Calculated properties

Compound & Space group & Method & Result \\
\hline
trigonal Mg$_{2}$HgZnTe$_{4}$ & P3m1 & HSE06 hybrid DFT & formation energy -0.72 eV/atom \\
ZnIn2 & Fm-3m & SCAN & density of states within about 0.2 eV of the Fermi level 0.345 states/eV per atom \\